Calculated properties

IrMn5 (Cmmm) by r2SCAN meta-GGA => electronic DOS at the Fermi energy 0.40 per eV per atom
AgInMg2 (I4/mmm) by r2SCAN meta-GGA => electronic DOS at the Fermi energy 0.33 per eV per atom
L12 AgAu3 (Pm-3m) by r2SCAN meta-GGA => electronic DOS at the Fermi energy 0.27 per eV per atom
Ga4InMg5 (P4/mmm) by r2SCAN meta-GGA => electronic DOS at the Fermi energy 0.34 per eV per atom
NiCu6 (R-3m) by r2SCAN meta-GGA => electronic DOS at the Fermi energy 0.36 per eV per atom
AuGaZn6 (P-1) by r2SCAN meta-GGA => electronic DOS at the Fermi energy 0.24 per eV per atom
AgNp2Se6Tl2 (P-1) by r2SCAN+rVV10 => electronic DOS at the Fermi energy 0.62 per eV per atom
Y3Co4Ge4 (Immm) by r2SCAN meta-GGA => electronic DOS at the Fermi energy 0.61 per eV per atom
CdLuNi4 (F-43m) by r2SCAN meta-GGA => electronic DOS at the Fermi energy 0.67 per eV per atom
MnNi9Sn2 (P4/mmm) by r2SCAN meta-GGA => electronic DOS at the Fermi energy 0.64 per eV per atom
CoGa3Mg2 (Cmcm) by r2SCAN meta-GGA => electronic DOS at the Fermi energy 0.35 per eV per atom
Ca2Ir2Ga3Sn (Cm) by r2SCAN meta-GGA => electronic DOS at the Fermi energy 0.45 per eV per atom
MgSi (P2_1/m) by r2SCAN meta-GGA => electronic DOS at the Fermi energy 0.19 per eV per atom
Ta3Zn4 (I4/mmm) by r2SCAN meta-GGA => electronic DOS at the Fermi energy 0.39 per eV per atom
GdLaS2 (R-3m) by r2SCAN meta-GGA => electronic DOS at the Fermi energy 0.53 per eV per atom
Pd8TiV2 (C2/m) by r2SCAN meta-GGA => electronic DOS at the Fermi energy 0.76 per eV per atom